First-principles data

Compound & Space group & Case & Functional & Remark & Result \\
\hline
SnHfSi2O8 & Imm2, #44 & +1.6% biaxial strain in the (001) plane & PBEsol & - & m_h* (harmonic average over directions) 1.673 m_0; strain-induced change in total energy 5.101 meV atom⁻¹; avg. in-plane stress (+ = tension) 5.293 GPa \\
ordered Sc0.125Al0.875N & Cm, #8 & +1.5% shear strain between [100] and [001] & LDA & doubtful & m_h* (harmonic average over directions) 0.802 m_0 \\
Ge2Bi2Te5 & Cm & - & PBEsol & doubtful: the gap is so narrow that the bands may be inverted & m_h* (harmonic average over directions) 0.133 m_0 \\
CdBr2 & - & atomically thin sheet, on the lattice of CdCl2 & r2SCAN & - & m_h* (harmonic average over directions) 0.725 m_0 \\
anhydrite (CaSO4) & Cmcm, #63 & -2.4% biaxial strain in the (001) plane & r2SCAN & - & m_h* (harmonic average over directions) 3.137 m_0; strain-induced change in total energy 10.00 meV atom⁻¹; avg. in-plane stress (+ = tension) -5.104 GPa \\
CsPbSnF5 & Fmmm, #69 & - & PBE & doubtful & m_h* (harmonic average over directions) 1.690 m_0 \\
HfZr2TiO8 & I-42m & +1.5% uniaxial strain along [110] & rev-vdW-DF2 & - & m_h* (harmonic average over directions) 1.674 m_0 \\
Ga4I7 & R-3m, #166 & on the lattice of Ga4Br7 & LDA & - & m_h* (harmonic average over directions) 0.694 m_0 \\
ScInAlN3 & Cm, #8 & - & PBEsol & doubtful & m_h* (harmonic average over directions) 1.292 m_0 \\
MgCdZn4O6 & P2/m, #10 & -1.6% biaxial strain in the (001) plane & PBE & doubtful & m_h* (harmonic average over directions) 0.729 m_0 \\
ordered Ge0.5Si0.5O2 & Cc, #9 & +0.8% biaxial strain in the (001) plane & PBEsol & doubtful & m_h* (harmonic average over directions) 3.487 m_0 \\
Hf3TiO8 & I-42m & - & rVV10+U & - & m_h* (harmonic average over directions) 1.666 m_0 \\
Cd2HgS3 & P3m1, #156 & +2% biaxial strain in the (0001) plane & r2SCAN & - & m_h* (harmonic average over directions) 0.182 m_0 \\
ordered AlP0.5As0.5 & F-43m, #216 & - & r2SCAN & - & m_h* (harmonic average over directions) 0.307 m_0 \\
LaCaAlTiO6 & F-43m, #216 & - & PBE & - & m_h* (harmonic average over directions) 1.034 m_0 \\
ordered Ge1.5Si1.5N4 & R3, #146 & - & PBEsol & doubtful & m_h* (harmonic average over directions) 1.482 m_0 \\